First-principles data

Q: What does PBEsol give for interstitial In (In_i) diffusion in CaF2 in Fm-3m (path: the lowest for long-range travel, charge +1) (remark: depends on the cell's size; a rival form or path lies close; not checked against measurements)?
A: The lowest eigenvalue of the saddle-point elastic dipole tensor relative to the orientation-averaged ground state (positive for lattice expansion) is -6.2 eV, the intermediate principal value of the saddle-point elastic dipole tensor relative to the orientation-averaged ground state (positive = expansive) is -2.7 eV and the maximum eigenvalue of the elastic dipole difference P_saddle − ⟨P_gs⟩, with ⟨ ⟩ the average over orientations (positive = expansive) is 7.8 eV.